Simulation summary

Rb2PdSeS [C2/m]
functional: r²SCAN+D3(BJ)
remark: doubtful: it includes the strain energy of another functional's geometry
ΔH$_f$: -1.08 eV per atom